Simulation summary

Compound  Case  Method  Remark  Result
a-In-Zn-O (cation ratio In:Zn = 5:1)  In atom (bonded to 5 O; 3.78 Å from the defect) at interstitial H (charge +1; as a hydroxyl; nearest metals Zn at 2.3 Å, In at 2.4 Å, In at 2.4 Å, In at 2.6 Å and In at 3.7 Å)  LAK on r2SCAN geometries  such values missed their lab check, which had only other elements; a learned potential made the glass; the sign means little, as η is near 1  ¹¹⁵In nuclear quadrupole coupling constant (C_Q) 307 MHz
amorphous 2:1:3 indium-gallium-zinc oxide  In atom (neighbours O at 2.13, 2.19, 2.19, 2.22 and 2.23 Å; H at 1.97 Å; nearest metal Zn at 2.96 Å; 1.97 Å from the defect) at an O vacancy holding one H (charge +1; as H on metal; the missing O was bonded to 4 In; nearest metals In at 2.1 Å, In at 2.2 Å, In at 2.4 Å, In at 2.7 Å and Zn at 3.0 Å)  LAK on r2SCAN geometries  such values missed their lab check, which had only other elements; a learned potential made the glass  ¹¹⁵In nuclear quadrupole coupling constant (C_Q) 165 MHz; η (EFG) 0.43
amorphous In-Ga-Zn oxide (In:Ga:Zn = 3:2:1)  In atom (neighbours O at 2.05, 2.11, 2.13, 2.13 and 2.64 Å; nearest metal In at 3.21 Å; 2.4 Å from the defect) at an O vacancy (charge +2; the missing O was bonded to 2 In, 1 Ga and 1 Zn; nearest metals In at 2.4 Å, In at 2.5 Å, Ga at 2.6 Å, Zn at 2.9 Å and Zn at 3.0 Å)  LAK on r2SCAN geometries  such values missed their lab check, which had only other elements; a learned potential made the glass  ¹¹⁵In nuclear quadrupole coupling constant (C_Q) -255 MHz; η (EFG) 0.40
amorphous In-Ga-Zn oxide (In:Ga:Zn = 2:3:1)  In atom (bonded to 6 O at 2.14 to 2.45 Å), defect-free, quenched sample 8  DFT (r2SCAN)  such values missed their lab check, which had only other elements; a learned potential made the glass  ¹¹⁵In nuclear quadrupole coupling constant (C_Q) 210 MHz; η (EFG) 0.66
amorphous In-Ga-Zn oxide (In:Ga:Zn = 2:1:2)  In atom (bonded to 5 O; 2.54 Å from the defect) at interstitial H (charge -1; as a hydroxyl; nearest metals Zn at 2.4 Å, In at 2.5 Å, Zn at 2.6 Å, Zn at 3.0 Å and In at 3.0 Å)  HSE06 on r2SCAN geometries  such values missed their lab check, which had only other elements; a learned potential made the glass; it may ionize in a larger cell; metals trap two of the electrons, and in HSE06 such forms are almost never as stable as charge +1; includes a lasting rearrangement of the glass  ¹¹⁵In nuclear quadrupole coupling constant (C_Q) 200 MHz
amorphous In-Zn oxide (In:Zn = 2:1)  In atom (bonded to 6 O at 2.12 to 2.53 Å), defect-free, quenched sample 6  HSE06 on r2SCAN geometries  such values missed their lab check, which had only other elements; a learned potential made the glass  ¹¹⁵In nuclear quadrupole coupling constant (C_Q) 212 MHz
amorphous In2O3  In atom (bonded to 6 O at 2.08 to 2.39 Å), defect-free, quenched sample 5  HSE06 on r2SCAN geometries  such values missed their lab check, which had only other elements; a learned potential made the glass  ¹¹⁵In nuclear quadrupole coupling constant (C_Q) 112 MHz
amorphous In-Ga oxide (In:Ga = 2:1)  In atom (bonded to 5 O; 3.48 Å from the defect) at an O vacancy holding one H (charge -1; as H on metal; the missing O was bonded to 2 In and 1 Ga; nearest metals In at 1.6 Å, Ga at 1.8 Å, In at 2.2 Å, In at 3.5 Å and In at 3.5 Å)  DFT (r2SCAN)  such values missed their lab check, which had only other elements; a learned potential made the glass; it may ionize in a larger cell; metals trap two of the electrons, and in HSE06 such forms are almost never as stable as charge +1  ¹¹⁵In nuclear quadrupole coupling constant (C_Q) -233 MHz; η (EFG) 0.08
amorphous 1:3:6 indium-gallium-zinc oxide  In atom (with a share of the trapped electrons; neighbours O at 2.18, 2.18, 2.28 and 2.34 Å; nearest metal In at 3.16 Å; 2.04 Å from the defect) at an O vacancy (charge 0; the missing O was bonded to 3 In and 1 Zn; nearest metals In at 2.0 Å, Zn at 2.4 Å, In at 2.5 Å, In at 2.5 Å and In at 3.0 Å)  HSE06 on r2SCAN geometries  such values missed their lab check, which had only other elements; a learned potential made the glass; it may ionize in a larger cell; the sign means little, as η is near 1  ¹¹⁵In nuclear quadrupole coupling constant (C_Q) 194 MHz; η (EFG) 0.95
a-In-Ga-O (cation ratio In:Ga = 3:1)  In atom (bonded to 6 O; 3.81 Å from the defect) at an O vacancy (charge +2; the missing O was bonded to 3 In and 1 Ga; nearest metals In at 2.0 Å, In at 2.0 Å, Ga at 2.2 Å, In at 2.6 Å and Ga at 3.7 Å)  LAK on r2SCAN geometries  such values missed their lab check, which had only other elements; a learned potential made the glass  ¹¹⁵In nuclear quadrupole coupling constant (C_Q) 162 MHz
a-InGaZnO4  In atom (bonded to 5 O and 1 H; to 5 O without the defect; 1.96 Å from the defect) at an O vacancy holding two H (charge 0; as one H on metal and a hydroxyl; the missing O was bonded to 3 In; nearest metals In at 2.0 Å, In at 2.2 Å, In at 2.3 Å, Zn at 3.0 Å and In at 3.2 Å)  DFT (r2SCAN)  such values missed their lab check, which had only other elements; a learned potential made the glass; includes a lasting rearrangement of the glass  ¹¹⁵In nuclear quadrupole coupling constant (C_Q) 190 MHz; η (EFG) 0.81
amorphous 4:1:1 indium-gallium-zinc oxide  In atom (bonded to 6 O; 2.66 Å from the defect) at an O vacancy holding one H (charge -1; as H on metal; the missing O was bonded to 4 In; nearest metals In at 1.6 Å, In at 2.0 Å, In at 2.3 Å, In at 2.7 Å and In at 3.8 Å)  DFT (r2SCAN)  such values missed their lab check, which had only other elements; a learned potential made the glass; it may ionize in a larger cell; metals trap two of the electrons, and in HSE06 such forms are almost never as stable as charge +1  ¹¹⁵In nuclear quadrupole coupling constant (C_Q) -172 MHz; η (EFG) 0.85
a-In-Zn-O (cation ratio In:Zn = 1:2)  In atom (bonded to 4 O and 1 H; to 5 O without the defect; 1.95 Å from the defect) at an O vacancy holding two H (charge +2; as one H on metal and a hydroxyl; the missing O was bonded to 2 In and 2 Zn; nearest metals Zn at 1.9 Å, In at 2.4 Å, Zn at 2.7 Å, In at 2.7 Å and Zn at 3.1 Å)  HSE06 on r2SCAN geometries  such values missed their lab check, which had only other elements; a learned potential made the glass  ¹¹⁵In nuclear quadrupole coupling constant (C_Q) 284 MHz
amorphous In-Ga-Zn oxide (In:Ga:Zn = 2:1:1)  In atom (bonded to 4 O; 3.86 Å from the defect) at interstitial H (charge -1; as a hydroxyl; nearest metals Zn at 2.6 Å, Ga at 2.7 Å, In at 2.7 Å, In at 2.7 Å and Zn at 3.1 Å)  DFT (r2SCAN)  such values missed their lab check, which had only other elements; a learned potential made the glass; it may ionize in a larger cell; metals trap two of the electrons, and in HSE06 such forms are almost never as stable as charge +1  ¹¹⁵In nuclear quadrupole coupling constant (C_Q) 156 MHz; η (EFG) 0.87
a-In-Ga-O (cation ratio In:Ga = 1:1)  In atom (bonded to 5 O; 3.78 Å from the defect) at interstitial H (charge -1; as H on metal; nearest metals In at 1.7 Å, Ga at 2.7 Å, In at 2.8 Å, Ga at 2.8 Å and Ga at 3.4 Å)  HSE06 on r2SCAN geometries  such values missed their lab check, which had only other elements; a learned potential made the glass; usually not the lowest form at this charge  ¹¹⁵In nuclear quadrupole coupling constant (C_Q) 150 MHz
amorphous In-Ga-Zn oxide (In:Ga:Zn = 10:1:1)  In atom (bonded to 6 O at 2.06 to 2.48 Å), defect-free, quenched sample 6  DFT (r2SCAN)  such values missed their lab check, which had only other elements; a learned potential made the glass  ¹¹⁵In nuclear quadrupole coupling constant (C_Q) 322 MHz; η (EFG) 0.82
amorphous 3:1:1 indium-gallium-zinc oxide  In atom (with a share of the trapped electrons; neighbours O at 2.12, 2.19, 2.21, 2.27 and 2.34 Å; nearest metal In at 2.93 Å; 2.08 Å from the defect) at an O vacancy (charge 0; the missing O was bonded to 3 In and 1 Zn; nearest metals In at 2.0 Å, In at 2.1 Å, Zn at 2.5 Å, In at 2.7 Å and Zn at 2.9 Å)  DFT (r2SCAN)  such values missed their lab check, which had only other elements; a learned potential made the glass; it may ionize in a larger cell  ¹¹⁵In nuclear quadrupole coupling constant (C_Q) -139 MHz; η (EFG) 0.13
amorphous 5:1:3 indium-gallium-zinc oxide  In atom (neighbours O at 2.12, 2.18, 2.21, 2.25 and 2.26 Å; H at 1.95 Å; nearest metal In at 3.10 Å; 1.95 Å from the defect) at an O vacancy holding one H (charge +1; as H on metal; the missing O was bonded to 4 In; nearest metals In at 2.0 Å, In at 2.0 Å, In at 2.3 Å, In at 3.6 Å and In at 3.6 Å)  LAK on r2SCAN geometries  such values missed their lab check, which had only other elements; a learned potential made the glass  ¹¹⁵In nuclear quadrupole coupling constant (C_Q) 85 MHz; η (EFG) 0.56
a-In-Ga-O (cation ratio In:Ga = 1:5)  In atom (bonded to 5 O at 2.05 to 2.19 Å), no defects, quench #5  DFT (r2SCAN)  such values missed their lab check, which had only other elements; a learned potential made the glass  ¹¹⁵In nuclear quadrupole coupling constant (C_Q) 137 MHz; η (EFG) 0.70
amorphous In-Zn oxide (In:Zn = 1:5)  In atom (bonded to 5 O and 1 H; to 6 O without the defect; 2.38 Å from the defect) at an O vacancy holding two H (charge +2; as one H on metal and a hydroxyl; the missing O was bonded to 2 In and 2 Zn; nearest metals Zn at 1.8 Å, In at 2.4 Å, In at 2.4 Å, Zn at 2.8 Å and Zn at 3.6 Å)  DFT (r2SCAN)  such values missed their lab check, which had only other elements; a learned potential made the glass  ¹¹⁵In nuclear quadrupole coupling constant (C_Q) 231 MHz; η (EFG) 0.73
amorphous 1:2:1 indium-gallium-zinc oxide  In atom (bonded to 5 O; 3.82 Å from the defect) at interstitial H (charge -1; as H on metal; nearest metals Ga at 1.6 Å, In at 2.1 Å, Zn at 2.9 Å, Zn at 3.4 Å and Zn at 3.4 Å)  LAK on r2SCAN geometries  such values missed their lab check, which had only other elements; a learned potential made the glass; usually not the lowest form at this charge; includes a lasting rearrangement of the glass  ¹¹⁵In nuclear quadrupole coupling constant (C_Q) -252 MHz
a-In-Zn-O (cation ratio In:Zn = 1:1)  In atom (bonded to 5 O; 2.83 Å from the defect) at interstitial H (charge -1; as a hydroxyl; nearest metals In at 2.5 Å, In at 2.7 Å, In at 2.8 Å, In at 2.8 Å and In at 3.1 Å)  HSE06 on r2SCAN geometries  such values missed their lab check, which had only other elements; a learned potential made the glass; it may ionize in a larger cell; metals trap two of the electrons, and in HSE06 such forms are almost never as stable as charge +1  ¹¹⁵In nuclear quadrupole coupling constant (C_Q) 151 MHz
amorphous 5:1:6 indium-gallium-zinc oxide  In atom (bonded to 5 O; 3.53 Å from the defect) at an O vacancy with one H 3.7 Å away (charge -1; as H on metal; the missing O was bonded to 2 In and 2 Zn; the metals nearest to the vacant site are Zn at 1.8 Å, In at 2.0 Å, Zn at 2.3 Å, In at 2.7 Å and In at 3.4 Å)  DFT (r2SCAN)  such values missed their lab check, which had only other elements; a learned potential made the glass; it may ionize in a larger cell; metals trap two of the electrons, and in HSE06 such forms are almost never as stable as charge +1  ¹¹⁵In nuclear quadrupole coupling constant (C_Q) 220 MHz; η (EFG) 0.14